* peroxyacetic acid/HF oxidation of the Si-H bond in the SiGe cluster model SiH2(GeH3)-H, in water, +3 explicit H2O, [preassociated etchant] = 1 M, stepwise oxidation: r²SCAN-D4/SMD//B3LYP-D4 (remark: this method missed its lab check) effective activation Gibbs energy at 25 °C (maximum rise above the lowest preceding minimum, reactants included) 96.5 kJ mol⁻¹, log₁₀(k_TST/s⁻¹) per bond (25 °C, [preassociated etchant] = 1 M) -4.1
* amorphous InGaZnO_x (In/Ga/Zn molar ratio 3/1/1), O atom (of those within 4 Å) whose 1s level changes most at an O vacancy (charge +2): r²SCAN with half a core hole (remark: such values missed their lab check; a learned potential made the glass; some sites aren't minima in HSE06; some sites include a lasting rearrangement of the glass) ⟨E_onset⟩ of the O K edge (mean of 34 sites, σ_abs = 0.25 Mb, broadening 1 eV, aligned to exp. ZnO peak) 531.55 eV, minimum O K-edge absorption onset over 34 sites (cross-section threshold 0.25 Mb, 1 eV broadening, calibrated to the measured ZnO peak) 530.54 eV, highest site-resolved O K-edge NEXAFS onset (34 sites, threshold of 0.25 Mb, spectra broadened by 1 eV and calibrated to the experimental peak of ZnO) 532.63 eV, site-to-site variation in the oxygen K-edge onset (1σ, 34 sites) 0.56 eV, mean O K-edge NEXAFS onset of the 5 sites having 2 In, 1 Ga and 1 Zn as bonded neighbours (threshold of 0.25 Mb, spectra broadened by 1 eV and calibrated to the experimental peak of ZnO) 531.63 eV
* bilayer of a-Al2O3 on top of a-InGa3Zn2O8, O vacancy with added S (charge 0; 0.6 Å into the amorphous Al2O3 from the interface; nearest its centre are S at 0.0 Å, Al at 2.3 Å and Al at 2.3 Å) in a stack: PBEsol on HSE06 geometries (remark: atoms' shifts narrowly missed their lab check; one small model of the interface; includes a wider rearrangement of the stack) change in initial-state O 1s binding energy caused by the defect at one atom 2.9 Å from its centre -1.02 eV, defect-induced O 1s core-level binding energy shift (initial-state approximation, single atom at 3.0 Å from the defect centre, 3rd highest in value of 3 groups there) -0.07 eV, defect-induced O 1s core-level binding energy shift (initial-state approximation, single atom at 3.0 Å from the defect centre, 2nd highest in value of 3 groups there) 0.03 eV, initial-state O 1s binding-energy shift caused by the defect (mean over 2 atoms 3.0 Å from the defect's centre, the highest in value of 3 sorts there) 0.30 eV, change in initial-state O 1s binding energy caused by the defect at one atom 3.1 Å from its centre 0.40 eV, average initial-state O 1s BE shift due to the defect for 2 atoms 3.2 Å from its center -0.07 eV
* gaseous W(iPr)Cl5, name: pentachloro(isopropyl)tungsten: binary-encounter-Bethe (BEB) theory on G0W0 levels//ωB97X-D3(BJ) (remark: not checked against measurements) Maxwellian-averaged ionization rate coefficient at an electron temperature of 2 eV 6.7e-16 m³/s, Maxwellian-averaged ionization rate coefficient at an electron temperature of 3 eV 6.1e-15 m³/s, Maxwellian-averaged ionization rate coefficient at an electron temperature of 5 eV 4.3e-14 m³/s, Maxwellian-averaged ionization rate coefficient at an electron temperature of 10 eV 2.3e-13 m³/s